Au2Sn2Sb (Cmc21, #36), (010) slab, 6.3 Å slab by HSE12s (remark: doubtful: it includes the strain energy of another functional's geometry) -> surface energy 0.5 J m⁻²
NiV2Se4 (C2/m, #12), (010) slab, 5.0 Å slab by DFT-LDA (remark: doubtful: it includes the strain energy of another functional's geometry) -> surface energy 0.7 J m⁻²
PbBiO2F (P21/m, #11), (100) slab, 12.3 Å slab by r2SCAN meta-GGA -> surface energy 0.3 J m⁻²
Y2HfP3 (I4/mmm), (100) surface, 11.6 Å film by HSE03 (remark: doubtful: it includes the strain energy of another functional's geometry) -> surface energy 1.5 J m⁻²
MgPt2Ga (P63/mmc, #194), (10-10) slab, 11.0 Å slab by mBEEF (remark: doubtful: it includes the strain energy of another functional's geometry) -> surface energy 1.7 J m⁻²
Li2TlAsI6 (R-3), (10-10) surface, 8.3 Å film by MS0 (remark: doubtful: it includes the strain energy of another functional's geometry) -> surface energy 0.1 J m⁻²
Sc3NiCu2 (Cmmm, #65), (010) slab, 6.7 Å slab by HSE06 hybrid DFT (remark: doubtful: it includes the strain energy of another functional's geometry) -> surface energy 1.4 J m⁻²
SrCuGe (I41md, #109), (110) slab, 12.1 Å slab by DFT-LDA (remark: doubtful: it includes the strain energy of another functional's geometry) -> surface energy 1.0 J m⁻²